Ta4N5 (I4/m), F trapped at a vacancy of N, the lowest of the inequivalent N sites, F next to 4 Ta and 12 N
functional: PBEsol on rescaled r²SCAN geometries
remark: not checked against measurements; includes the vacancy's move to another kind of site
binding energy Eb between the vacancy and the F interstitial (zero-point vibrations omitted, positive if binding is favourable): 3.27 eV
energy released when the vacancy captures an interstitial F atom (positive if exothermic, with r²SCAN zero-point correction): 3.30 eV

HfC (Fm-3m, no. 225), fluorine trapped by the carbon vacancy, nearest neighbors of F: 6 Hf
functional: RPBE on rescaled r²SCAN geometries
remark: not checked against measurements
binding energy Eb between the vacancy and the F interstitial (zero-point vibrations omitted, positive if binding is favourable): 4.46 eV
energy released when the vacancy captures an interstitial F atom (positive if exothermic, with r²SCAN zero-point correction): 4.46 eV